{"compound": "rhombohedral RuFeO3", "space_group": "R3c, no. 161", "method": "GAM", "remark": "doubtful: the cell isn't fully relaxed", "heat of formation [eV per atom]": -0.75}